Calculated properties

* Al–0.11% Ni with a grain size of 200 nm and Σ5(310) grain boundaries: our DFT code (PBE) with saddles activation energy Q of the metal in the covered grain boundary 0.912 eV, in-grain solute concentration cg 0.047 at%, energy of segregation -0.703 eV, log₁₀ of the time to failure in hours 0.44
* Cu–0.16% Zr with a grain size of 80 nm and Σ5(310) grain boundaries: GGA-PBE activation energy Q of the metal in the covered grain boundary 1.36 eV, energy of segregation -1.80 eV
* Cu with 0.185% In, 57 nm grains and Σ5(310) boundaries: GGA-PBE activation energy Q of the metal in the covered grain boundary 1.08 eV, energy of segregation -0.940 eV
* Cu with 0.14% Sn, 100 nm grains and Σ5(100) twist boundaries: VASP (PBEsol) with Borisov's relation activation energy Q of the metal in the covered grain boundary 1.13 eV, in-grain solute concentration cg 0.069 at%, energy of segregation -0.719 eV, log₁₀ of the time to failure in hours 4.74
* Cu–0.1% Zr with a grain size of 140 nm and Σ5(310) grain boundaries: our DFT code (PBE) with saddles activation energy Q of the metal in the covered grain boundary 1.35 eV, in-grain solute concentration cg 0.018 at%, energy of segregation -1.63 eV, log₁₀ of the time to failure in hours 6.39
* Cu–0.15% Y with a grain size of 120 nm and Σ5(310) grain boundaries: VASP (PBEsol) with Borisov's relation activation energy Q of the metal in the covered grain boundary 1.83 eV, in-grain solute concentration cg 0.056 at%, energy of segregation -2.13 eV, log₁₀ of the time to failure in hours 6.43
* Cu–0.3% In with a grain size of 40 nm and Σ5(310) grain boundaries: our DFT code (PBE) with saddles activation energy Q of the metal in the covered grain boundary 1.07 eV, in-grain solute concentration cg 0.014 at%, energy of segregation -0.846 eV, log₁₀ of the time to failure in hours 3.81
* Cu–0.185% Zr with a grain size of 75 nm and Σ5(310) grain boundaries: GGA-PBE activation energy Q of the metal in the covered grain boundary 1.36 eV, energy of segregation -1.80 eV
* Cu–0.12% In with a grain size of 120 nm and Σ5(310) grain boundaries: our DFT code (PBE) with saddles activation energy Q of the metal in the covered grain boundary 1.07 eV, in-grain solute concentration cg 0.025 at%, energy of segregation -0.846 eV, log₁₀ of the time to failure in hours 4.29
* Al–0.08% Y with a grain size of 200 nm and Σ5(310) grain boundaries: PBE saddle and defect formation energies activation energy Q of the metal in the covered grain boundary 1.05 eV
* Cu with 0.072% Ti, 120 nm grains and Σ5(100) twist boundaries: GGA-PBE activation energy Q of the metal in the covered grain boundary 1.09 eV, energy of segregation -0.399 eV
* Cu–0.07% Zr with a grain size of 200 nm and Σ5(310) grain boundaries: our DFT code (PBE) with saddles activation energy Q of the metal in the covered grain boundary 1.35 eV, in-grain solute concentration cg 0.013 at%, energy of segregation -1.63 eV, log₁₀ of the time to failure in hours 6.40